Calculated properties

At the SevenNet-0 (machine-learned potential) level, NiGaAs in F-43m shows a longitudinal wave velocity of the polycrystalline aggregate of 4.025 km/s, an aggregate shear-wave velocity V$_{S}$ of 1.015 km/s and an elastic Debye temperature θ$_{D}$ of 137.2 K.
According to PBE+D3, Al3PAs2 in Imm2 has a longitudinal wave velocity of the polycrystalline aggregate of 6.405 km/s, an aggregate shear-wave velocity V$_{S}$ of 3.637 km/s and an elastic Debye temperature θ$_{D}$ of 426.7 K.
At the MACE-MPA-0 (machine-learned potential) level, NbIr$_{3}$ in Pm-3m shows a longitudinal wave velocity of the polycrystalline aggregate of 5.939 km/s, an aggregate shear-wave velocity V$_{S}$ of 3.326 km/s and an elastic Debye temperature θ$_{D}$ of 445.0 K.
At the MACE-MPA-0 (machine-learned potential) level, ReNiBi in F-43m shows a longitudinal wave velocity of the polycrystalline aggregate of 3.223 km/s, an aggregate shear-wave velocity V$_{S}$ of 1.010 km/s and an elastic Debye temperature θ$_{D}$ of 129.9 K.
According to MACE-MPA-0 (machine-learned potential), ReTiCa<sub>2</sub>O<sub>6</sub> in Fm-3m has a longitudinal wave velocity of the polycrystalline aggregate of 7.084 km/s, an aggregate shear-wave velocity V$_{S}$ of 3.520 km/s and an elastic Debye temperature θ$_{D}$ of 511.9 K.
At the PET-OMat-S (machine-learned potential) level, V$_{6}$PtSi in Pm-3 shows a longitudinal wave velocity of the polycrystalline aggregate of 6.208 km/s, an aggregate shear-wave velocity V$_{S}$ of 3.332 km/s and an elastic Debye temperature θ$_{D}$ of 466.1 K.
According to PBE+SOC, cubic CsSnI3 in Pm-3m has a longitudinal wave velocity of the polycrystalline aggregate of 2.434 km/s, an aggregate shear-wave velocity V$_{S}$ of 1.308 km/s and an elastic Debye temperature θ$_{D}$ of 117.9 K.
According to PET-OMat-S (machine-learned potential), cubic Laves phase SrAl$_{2}$ has a longitudinal wave velocity of the polycrystalline aggregate of 5.710 km/s, an aggregate shear-wave velocity V$_{S}$ of 3.693 km/s and an elastic Debye temperature θ$_{D}$ of 420.2 K.